DFT results

Pt4Se7Te (Cm) / r2SCAN+D3(BJ) / min. Pt–1NN distance: 2.509 Å / distance from platinum to the furthest atom in its first coordination sphere: 2.641 Å
NiPtAg$_6$Cu$_8$ (Pm, No. 6) / DFT-PBEsol / min. Pt–1NN distance: 2.558 Å / distance from platinum to the furthest atom in its first coordination sphere: 2.804 Å
Pt4SSe4Te3 (Cm) / r2SCAN+D3(BJ) / min. Pt–1NN distance: 2.450 Å / distance from platinum to the furthest atom in its first coordination sphere: 2.678 Å
IrPt (C2/m) / DFT-PBE / min. Pt–1NN distance: 2.727 Å / distance from platinum to the furthest atom in its first coordination sphere: 2.811 Å
CoPt2NiSi4 (Pm) / DFT-PBE / min. Pt–1NN distance: 2.439 Å / distance from platinum to the furthest atom in its first coordination sphere: 2.927 Å
PtPdSe$_4$ (P2$_1$/c, No. 14) / rev-vdW-DF2 / min. Pt–1NN distance: 2.458 Å / distance from platinum to the furthest atom in its first coordination sphere: 2.468 Å
PtNiAl$_2$ (P2$_1$, No. 4) / DFT-PBEsol / min. Pt–1NN distance: 2.485 Å / distance from platinum to the furthest atom in its first coordination sphere: 2.963 Å